compound & space group & case & functional & adsorption energy of CO by RPBE [eV] \\
\hline
NiAs-type PtSn & P63/mmc & (10-10) surface & RPBE & -0.30 \\
HfIr$_{5}$Ga$_{2}$ (001) surface & No. 139 & - & RPBE & -0.68 \\